Calculated properties

C₂MoSi (space group No. 160), (11-20) facet, 7.8 Å thick layer by PBE → mean distance to the nearest neighbour 1.893 Å, distance between the film's outermost nuclei 6.478 Å, shortest distance between two atoms 1.809 Å
orthorhombic ZnSiN2 (space group Pna21), (010) surface, 6.3 Å film by PBE → mean distance to the nearest neighbour 1.770 Å, distance between the film's outermost nuclei 5.218 Å, shortest distance between two atoms 1.665 Å
GaAlP2 (space group P3m1), (11-20) surface, 5.8 Å film by PBE → mean distance to the nearest neighbour 2.347 Å, distance between the film's outermost nuclei 4.257 Å, shortest distance between two atoms 2.314 Å
FeB-type SiTi, (100) facet, 9.7 Å thick layer by PBEsol → mean distance to the nearest neighbour 2.442 Å, distance between the film's outermost nuclei 8.071 Å, shortest distance between two atoms 2.368 Å
AuCuHf₂Zr₂ (space group No. 12), (100) facet, 11.2 Å thick layer by PBEsol → mean distance to the nearest neighbour 2.803 Å, distance between the film's outermost nuclei 9.308 Å, shortest distance between two atoms 2.735 Å
BNbSi₂ (space group No. 160), (11-20) facet, 7.8 Å thick layer by PBEsol → mean distance to the nearest neighbour 2.212 Å, distance between the film's outermost nuclei 6.920 Å, shortest distance between two atoms 2.060 Å
TiVSi4 (space group F222), (110) surface, 8.1 Å film by PBE → mean distance to the nearest neighbour 2.470 Å, distance between the film's outermost nuclei 7.104 Å, shortest distance between two atoms 2.417 Å
CuNaSe (space group No. 129), (100) facet, 10.1 Å thick layer by r²SCAN → mean distance to the nearest neighbour 2.567 Å, distance between the film's outermost nuclei 8.336 Å, shortest distance between two atoms 2.386 Å
AuGaLi₂ (space group No. 216), (110) facet, 4.4 Å thick layer by r²SCAN → mean distance to the nearest neighbour 2.561 Å, distance between the film's outermost nuclei 3.014 Å, shortest distance between two atoms 2.495 Å
W3MoS6Se2 (space group Cm), sheet, 2 layers by PBE+D3(BJ) → mean distance to the nearest neighbour 2.425 Å, height between the outermost atoms 9.460 Å, mean spacing of the layers 6.149 Å
AsBaBr (space group No. 9), (010) facet, 4.9 Å thick layer by PBEsol (remark: doubtful: the cells may differ in a second way, such as a distortion that only some of them made, so their differences needn't come from the stated change) → mean distance to the nearest neighbour 2.943 Å, distance between the film's outermost nuclei 3.982 Å, shortest distance between two atoms 2.309 Å
BrPSbTl (space group No. 160), (11-20) facet, 4.0 Å thick layer by PBEsol → mean distance to the nearest neighbour 2.688 Å, distance between the film's outermost nuclei 2.356 Å, shortest distance between two atoms 2.433 Å
GeSbTi (space group No. 129), (100) facet, 7.4 Å thick layer by PBEsol → mean distance to the nearest neighbour 2.676 Å, distance between the film's outermost nuclei 5.593 Å, shortest distance between two atoms 2.576 Å
O₄Pb₃Sn (space group No. 107), sheet, 3-layer stack by rVV10 → mean distance to the nearest neighbour 2.294 Å, height between the outermost atoms 12.65 Å, mean spacing of the layers 5.090 Å
PdPtSi₂ (space group No. 11), (010) facet, 5.4 Å thick layer by PBE → mean distance to the nearest neighbour 2.400 Å, distance between the film's outermost nuclei 3.420 Å, shortest distance between two atoms 2.376 Å
NiAg (space group P-6m2), (11-20) surface, 5.4 Å film by r²SCAN → mean distance to the nearest neighbour 2.457 Å, distance between the film's outermost nuclei 4.306 Å, shortest distance between two atoms 2.309 Å
Cl₂Fe (space group No. 136), (100) facet, 5.9 Å thick layer by PBE (remark: not the ground state) → mean distance to the nearest neighbour 2.370 Å, distance between the film's outermost nuclei 5.216 Å, shortest distance between two atoms 2.370 Å
LaY (space group No. 166), (10-10) facet, 5.3 Å thick layer by PBE → mean distance to the nearest neighbour 3.402 Å, distance between the film's outermost nuclei 3.696 Å, shortest distance between two atoms 3.364 Å
Ir₃Rh (space group No. 12), (010) facet, 4.1 Å thick layer by PBEsol → mean distance to the nearest neighbour 2.537 Å, distance between the film's outermost nuclei 2.514 Å, shortest distance between two atoms 2.475 Å
ZrTaC2 (space group R-3m), (10-10) surface, 4.6 Å film by PBEsol → mean distance to the nearest neighbour 2.089 Å, distance between the film's outermost nuclei 3.550 Å, shortest distance between two atoms 1.997 Å
CdPb (space group No. 187), (11-20) facet, 5.1 Å thick layer by PBEsol → mean distance to the nearest neighbour 3.063 Å, distance between the film's outermost nuclei 3.195 Å, shortest distance between two atoms 2.933 Å
vacancy-ordered double perovskite Cl₆Cs₂Pb, (110) facet, 15.3 Å thick layer by PBE → mean distance to the nearest neighbour 2.819 Å, distance between the film's outermost nuclei 14.97 Å, shortest distance between two atoms 2.541 Å
rock-salt PbTe, (001) facet, 16.1 Å thick layer by PBEsol → mean distance to the nearest neighbour 3.106 Å, distance between the film's outermost nuclei 12.85 Å, shortest distance between two atoms 3.042 Å
HfN₂W (space group No. 187), (11-20) facet, 5.8 Å thick layer by LDA → mean distance to the nearest neighbour 2.066 Å, distance between the film's outermost nuclei 4.467 Å, shortest distance between two atoms 1.982 Å